DFT results

Ca₂BN in #63 by DFT-r2SCAN → maximum on-site magnetic moment 0.22 Bohr magnetons, saturation magnetic polarisation Js 0.00 T, unsigned degree of spin polarisation at EF 0.00 %, energy gain of the FM state over the most stable alternative spin configuration -10 meV per magnetic atom
Hf4TiN4 in I4/m by r²SCAN+rVV10 (remark: the magnetic order is undecided) → maximum on-site magnetic moment 0.14 Bohr magnetons, saturation magnetic polarisation Js 0.03 T, unsigned degree of spin polarisation at EF 24 %, energy gain of the FM state over the most stable alternative spin configuration 0.0 meV per magnetic atom
Sc11CrW12O48 in P2/m by r²SCAN+U → maximum on-site magnetic moment 2.49 Bohr magnetons, saturation magnetic polarisation Js 0.00 T, energy gain of the FM state over the most stable alternative spin configuration -1 meV per magnetic atom
Zr₄CN in #12 by DFT-r2SCAN (remark: the magnetic order is undecided) → maximum on-site magnetic moment 0.09 Bohr magnetons, saturation magnetic polarisation Js 0.14 T, unsigned degree of spin polarisation at EF 29 %
Nb₂₅S₄₈ in #8 by r²SCAN+rVV10 (remark: the magnetic order is undecided) → maximum on-site magnetic moment 0.40 Bohr magnetons, saturation magnetic polarisation Js 0.01 T, unsigned degree of spin polarisation at EF 1 %, energy gain of the FM state over the most stable alternative spin configuration -7 meV per magnetic atom
SrNiF₄ in #36 by DFT-r2SCAN → maximum on-site magnetic moment 1.69 Bohr magnetons, saturation magnetic polarisation Js 0.00 T, energy gain of the FM state over the most stable alternative spin configuration -48 meV per magnetic atom
HfXe₁₅N₁₆H₁₆O₄₈F₃₂ in #8 by r²SCAN+D4 (remark: the magnetic order is undecided) → maximum on-site magnetic moment 0.36 Bohr magnetons, saturation magnetic polarisation Js 0.01 T
Li₂TiO₂F in #164 by DFT-r2SCAN → maximum on-site magnetic moment 0.53 Bohr magnetons, saturation magnetic polarisation Js 0.00 T, unsigned degree of spin polarisation at EF 0.00 %, energy gain of the FM state over the most stable alternative spin configuration -7 meV per magnetic atom
CoIr₂ in #71 by DFT-r2SCAN → maximum on-site magnetic moment 1.78 Bohr magnetons, saturation magnetic polarisation Js 0.48 T, unsigned degree of spin polarisation at EF 1 %, energy gain of the FM state over the most stable alternative spin configuration 7 meV per magnetic atom
ZrAl31Bi16Sb16 in C2 by r²SCAN+rVV10 (remark: the magnetic order is undecided) → maximum on-site magnetic moment 0.55 Bohr magnetons, saturation magnetic polarisation Js 0.01 T, energy gain of the FM state over the most stable alternative spin configuration 0.0 meV per magnetic atom
Ti2Ta3Mo4 in I4/mmm by DFT-r2SCAN (remark: the magnetic order is undecided) → maximum on-site magnetic moment 0.32 Bohr magnetons, saturation magnetic polarisation Js 0.06 T, unsigned degree of spin polarisation at EF 7 %, energy gain of the FM state over the most stable alternative spin configuration 0.0 meV per magnetic atom
Ag8MgAl7O16 in P-3m1 by r²SCANh → maximum on-site magnetic moment 0.07 Bohr magnetons, saturation magnetic polarisation Js 0.03 T
Ga₃Ru(NO₂)₄(NO₃)₁₆ in #5 by r²SCAN+rVV10 (remark: the magnetic order is undecided) → maximum on-site magnetic moment 0.64 Bohr magnetons, saturation magnetic polarisation Js 0.01 T, energy gain of the FM state over the most stable alternative spin configuration 0.0 meV per magnetic atom
Fe6Sn23 in Fm-3m by DFT-r2SCAN → maximum on-site magnetic moment 2.50 Bohr magnetons, saturation magnetic polarisation Js 0.00 T, unsigned degree of spin polarisation at EF 0.00 %, energy gain of the FM state over the most stable alternative spin configuration -49 meV per magnetic atom
MnV2O4 in I41/a by r²SCAN+U → maximum on-site magnetic moment 4.02 Bohr magnetons, saturation magnetic polarisation Js 0.15 T, energy gain of the FM state over the most stable alternative spin configuration -27 meV per magnetic atom; vs lab value: MnV2O4 (spinel, Fd-3m): saturation moment per atom = 0.293 μB
Sr24MgIr7O48 in P-1 by DFT-r2SCAN (remark: the magnetic order is undecided) → maximum on-site magnetic moment 1.15 Bohr magnetons, saturation magnetic polarisation Js 0.01 T, energy gain of the FM state over the most stable alternative spin configuration -8 meV per magnetic atom
CuMg₃₁O₃₂ in #123 by r²SCAN0 (remark: the magnetic order is undecided) → maximum on-site magnetic moment 0.81 Bohr magnetons, saturation magnetic polarisation Js 0.02 T
CaCu5-type ThNi₅ by DFT-r2SCAN → maximum on-site magnetic moment 0.41 Bohr magnetons, saturation magnetic polarisation Js 0.19 T, unsigned degree of spin polarisation at EF 49 %, energy gain of the FM state over the most stable alternative spin configuration 17 meV per magnetic atom
CoTeO₄ in #14 by r²SCAN+U → maximum on-site magnetic moment 2.62 Bohr magnetons, saturation magnetic polarisation Js 0.00 T, energy gain of the FM state over the most stable alternative spin configuration -12 meV per magnetic atom
cubic Laves phase ScCo₂ by DFT-r2SCAN → maximum on-site magnetic moment 1.53 Bohr magnetons, saturation magnetic polarisation Js 0.60 T, unsigned degree of spin polarisation at EF 61 %, energy gain of the FM state over the most stable alternative spin configuration 73 meV per magnetic atom
Fe₄Al₃ in #139 by DFT-r2SCAN → maximum on-site magnetic moment 2.63 Bohr magnetons, saturation magnetic polarisation Js 0.00 T, unsigned degree of spin polarisation at EF 0.00 %, energy gain of the FM state over the most stable alternative spin configuration -12 meV per magnetic atom
La₈V₇WO₃₂ in #1 by DFT-HSE06 (remark: the magnetic order is undecided) → maximum on-site magnetic moment 0.70 Bohr magnetons, saturation magnetic polarisation Js 0.02 T
CrRh₅ in #65 by DFT-r2SCAN → maximum on-site magnetic moment 2.60 Bohr magnetons, saturation magnetic polarisation Js 0.13 T, unsigned degree of spin polarisation at EF 25 %, energy gain of the FM state over the most stable alternative spin configuration 64 meV per magnetic atom
TiCu₂ in #63 by DFT-r2SCAN → maximum on-site magnetic moment 0.57 Bohr magnetons, saturation magnetic polarisation Js 0.00 T, unsigned degree of spin polarisation at EF 0.00 %, energy gain of the FM state over the most stable alternative spin configuration -11 meV per magnetic atom